Compound & Symmetry & Case & Functional & Result \\
\hline
orthorhombic tridymite (silicon(IV) oxide) & No. 20 & +0.8% uniaxial strain along [100] & r2SCAN & min. optical phonon freq. at Γ (imag. as negative) 48.98 cm^-1 \\
hexagonal VIrPd & No. 194 & - & r2SCAN & min. optical phonon freq. at Γ (imag. as negative) 50.19 cm^-1 \\
triclinic ordered MgAs0.5P3.5 & No. 1 & -2% biaxial strain in the (001) plane & PBEsol & min. optical phonon freq. at Γ (imag. as negative) 113.3 cm^-1 \\
monoclinic YSeO3F & No. 11 & - & r²SCAN+D3(BJ)-ATM & min. optical phonon freq. at Γ (imag. as negative) 48.87 cm^-1; ε_∞ (isotropic average) 2.830; directionally averaged long-wavelength refractive index 1.682 \\
cubic Ag7Sn & No. 225 & - & GFN1-xTB (tight binding) & min. optical phonon freq. at Γ (imag. as negative) 71.18 cm^-1 \\
tetragonal LaAgTe & No. 129 & - & r2SCAN & min. optical phonon freq. at Γ (imag. as negative) 34.67 cm^-1 \\
orthorhombic ordered Sn0.25Si0.75 & No. 59 & -2.25% biaxial strain in the (010) plane & PET-OMat-S (machine-learned potential) & min. optical phonon freq. at Γ (imag. as negative) 71.04 cm^-1 \\
B2 NiMn & - & +1.6% uniaxial strain along [110], other dimensions held & HSE06 & min. optical phonon freq. at Γ (imag. as negative) 240.9 cm^-1 \\